Simulation summary

Calculations on Sc2NiPtCu2Sn2 in P-4m2 with PET-OMat-S (machine-learned potential) (remark: doubtful: the cell and its end members may not have kept one structure) yield a mixing enthalpy with respect to F-43m ScPtCuSn and F-43m ScNiCuSn of 2.488 meV/atom.